amorphous Si3N4 film surface with NH2 and NH site densities of 4.3 and 4.3 nm⁻², respectively, tetrakis(dimethylamido)hafnium adsorbed on a full inhibitor layer of butyltrihydroxysilane (bound by Si(nBu)(OH)3 + NH2* → SiC4H11O3* + NH3; 3.4 per nm²), less one molecule per cell,, simulation cell cross-section 1.16 nm²
functional: transition-state theory on ωB97M-V//r²SCAN+rVV10
remark: not checked against measurements; one patch of a glass that a learned potential made; the reference layer relaxed to a lower form; the slab has a lower form; with estimated vibrations
Arrhenius desorption activation energy of the intact molecule at 250 °C: 1.25 eV
base-10 logarithm of the rate constant for desorption of the intact molecule in s⁻¹ at 150 °C: 4.2
base-10 logarithm of the rate constant for desorption of the intact molecule in s⁻¹ at 250 °C: 7.0
base-10 logarithm of the rate constant for desorption of the intact molecule in s⁻¹ at 350 °C: 9.0